| Compound | Symmetry | System | Theory | Remark | Result |
|---|---|---|---|---|---|
| trigonal ordered ZnS₀.₅Se₀.₅ | P3m1 | +2% biaxial strain parallel to (0001), zero out-of-plane strain | PET-OMat-S (machine-learned potential) | - | strain energy E_s 7.798 meV atom⁻¹; direction-averaged in-plane stress σ_ip (positive for tension) 2.712 GPa |
| Ba2ZrTiO6 | P4/mmm | -0.8% uniaxial strain along [110] | r2SCAN meta-GGA | - | strain energy E_s 0.830 meV atom⁻¹; tension-positive uniaxial stress -2.149 GPa |
| tetragonal NaSr₂LaTi₄O₁₂ | P4̄2m | +1.6% biaxial strain parallel to (001), zero out-of-plane strain | DFT (PBE) | - | strain energy E_s 6.605 meV atom⁻¹; direction-averaged in-plane stress σ_ip (positive for tension) 5.647 GPa |
| Rb4PtPdC4 | P-3m1 | +1.5% biaxial strain in the (0001) plane | DFT (PBEsol) | - | strain energy E_s 1.764 meV atom⁻¹; direction-averaged in-plane stress σ_ip (positive for tension) 0.758 GPa |
| rhombohedral InGa₂AlO₆ | R3 | -0.5% uniaxial deformation along [11̄00] | r2SCAN meta-GGA | - | strain energy E_s 0.239 meV atom⁻¹; tension-positive uniaxial stress -1.389 GPa |
| orthorhombic calcium fluoride | Pmc2₁ | shear strain of +2.25% between the [100] and [010] directions | PET-OMAD-S (machine-learned potential) | - | strain energy E_s 0.427 meV atom⁻¹; shear stress τ 0.388 GPa |
| Mn3Pt | P-4m2 | -2.25% biaxial strain in the (001) plane | SevenNet-0 (machine-learned potential) | doubtful | strain energy E_s 8.874 meV atom⁻¹; direction-averaged in-plane stress σ_ip (positive for tension) -5.721 GPa |
| monoclinic ordered Si₂.₅Ge₀.₅N₄ | Cc | shear strain of +4.5% between the [001] and [010] directions | DFT (PBEsol) | - | strain energy E_s 7.963 meV atom⁻¹; shear stress τ 5.182 GPa |
| monoclinic ordered Sn₀.₂Si₀.₈ | Cm | under biaxial strain of -1% in the (010) plane | DFT (PBE) | - | strain energy E_s 2.420 meV atom⁻¹; direction-averaged in-plane stress σ_ip (positive for tension) -1.692 GPa |
| monoclinic NaAgO₂ | C2/m | shear strain of +3% between the [010] and [100] directions | DFT (PBEsol) | - | strain energy E_s 0.600 meV atom⁻¹; shear stress τ 0.488 GPa |
| rhombohedral Ta₃Mo₃ZnGe | R3 | +1.6% uniaxial deformation along [0001] | PET-OMAD-S (machine-learned potential) | - | strain energy E_s 2.534 meV atom⁻¹; tension-positive uniaxial stress 3.273 GPa |
| orthorhombic TiPdSi₂ | Pmn2₁ | -4.5% biaxial strain parallel to (001), zero out-of-plane strain | PET-OMat-S (machine-learned potential) | - | strain energy E_s 71.75 meV atom⁻¹; direction-averaged in-plane stress σ_ip (positive for tension) -19.86 GPa |
| Cd3S2Se | P3m1 | +1% uniaxial strain along [0001] | DFT (PBEsol) | - | strain energy E_s 0.459 meV atom⁻¹; tension-positive uniaxial stress 0.682 GPa |
| trigonal ordered GaTe₀.₇₅S₀.₂₅ | P3m1 | -3% biaxial strain parallel to (0001), zero out-of-plane strain | PBE+D3 | - | strain energy E_s 16.27 meV atom⁻¹; direction-averaged in-plane stress σ_ip (positive for tension) -3.140 GPa |
| rhombohedral Zn₃InAlO₆ | R3m | under biaxial strain of +2% in the (0001) plane | PET-OMat-S (machine-learned potential) | - | strain energy E_s 6.861 meV atom⁻¹; direction-averaged in-plane stress σ_ip (positive for tension) 4.464 GPa |
| monoclinic CdSnGe₂O₇ | C2 | +2% uniaxial deformation along [100] | MACE-MPA-0 (machine-learned potential) | - | strain energy E_s 1.944 meV atom⁻¹; tension-positive uniaxial stress 2.319 GPa |
| hexagonal silica | P6₂22 | under biaxial strain of -1% in the (0001) plane | Tersoff (force field) | - | strain energy E_s 0.920 meV atom⁻¹; direction-averaged in-plane stress σ_ip (positive for tension) -1.033 GPa |
| monoclinic ordered NbAs₀.₂₅P₀.₇₅ | C2 | under biaxial strain of +1.5% in the (010) plane | DFT (PBEsol) | - | strain energy E_s 8.059 meV atom⁻¹; direction-averaged in-plane stress σ_ip (positive for tension) 5.513 GPa |
| trigonal barium antimonate | P3̄1m | under biaxial strain of +1.2% in the (0001) plane | CHGNet 0.3.0 (machine-learned potential) | - | strain energy E_s 2.179 meV atom⁻¹; direction-averaged in-plane stress σ_ip (positive for tension) 1.820 GPa |
| Y2SSe2 | P-6m2 | +1% biaxial strain in the (0001) plane | PET-OMat-S (machine-learned potential) | - | strain energy E_s 2.859 meV atom⁻¹; direction-averaged in-plane stress σ_ip (positive for tension) 1.486 GPa |
| orthorhombic InAg₃O₂ | Cmce | -1.5% biaxial strain parallel to (100), zero out-of-plane strain | PET-OMat-S (machine-learned potential) | doubtful: it relaxed to a cell whose proportions differ from the given one's by over 8% | strain energy E_s 3.463 meV atom⁻¹; direction-averaged in-plane stress σ_ip (positive for tension) -1.882 GPa |
| cubic perovskite barium titanate | - | shear strain of +1.5% between the [110] and [001] directions | PET-OMAD-S (machine-learned potential) | - | strain energy E_s 1.093 meV atom⁻¹; shear stress τ 1.855 GPa |
| monoclinic indium monoselenide | - | +0.75% uniaxial deformation along [010] | PBE+D3 | - | strain energy E_s 0.225 meV atom⁻¹; tension-positive uniaxial stress 0.351 GPa |
| monoclinic Co₂Ni₃CuAl₆ | Cm | -4.5% strain along [001], no Poisson relaxation | PET-OMat-S (machine-learned potential) | - | strain energy E_s 24.95 meV atom⁻¹; tension-positive uniaxial stress -15.70 GPa |
| PbTiBr₆ | - | two-dimensional (2D) nanosheet, uniaxially strained by +0.8% along a shortest lattice vector | MACE-MPA-0 (machine-learned potential) | - | strain energy E_s 0.081 meV atom⁻¹; uniaxial stress (tension positive) 0.055 N/m |
| chalcopyrite copper gallium diselenide | I4̄2d | +3% strain along [110], no Poisson relaxation | DFT (PBEsol) | doubtful | strain energy E_s 6.686 meV atom⁻¹ |
| rutile titanium dioxide | P4₂/mnm | shear strain of +3% between the [100] and [001] directions | DFT (PBEsol) | - | strain energy E_s 3.461 meV atom⁻¹; shear stress τ 3.573 GPa |
| NbWTe₄ | - | two-dimensional (2D) nanosheet, in-plane strain: +3%, biaxial | PET-OMat-S (machine-learned potential) | - | strain energy E_s 14.71 meV atom⁻¹; mean normal membrane stress (tension positive) 2.044 N/m |
| CuPt-type In₀.₅Ga₀.₅As | - | under biaxial strain of -1.5% in the (0001) plane | PET-OMAD-S (machine-learned potential) | - | strain energy E_s 4.499 meV atom⁻¹; direction-averaged in-plane stress σ_ip (positive for tension) -1.886 GPa |
| tetragonal ordered In₀.₈Al₀.₂As | I4̄m2 | -2.4% strain along [100], no Poisson relaxation | MACE-MPA-0 (machine-learned potential) | - | strain energy E_s 5.045 meV atom⁻¹; tension-positive uniaxial stress -2.426 GPa |
| monoclinic ordered InP₀.₂As₀.₈ | Cm | under biaxial strain of -3% in the (001) plane | GFN1-xTB (tight binding) | - | strain energy E_s 9.840 meV atom⁻¹; direction-averaged in-plane stress σ_ip (positive for tension) -1.895 GPa |
| tetragonal InGaAl₂Sb₄ | P4̄m2 | -2% uniaxial deformation along [110] | PET-OMAD-S+D3(BJ) (machine-learned potential) | - | strain energy E_s 1.551 meV atom⁻¹; tension-positive uniaxial stress -0.830 GPa |